Computed values

Q: What does r²SCAN give for MgInAlS4 (I-4, No. 82)?
A: The calculated density is 2.90 g/cm^3 and the ΔE vs. competing phases is 1 meV/atom.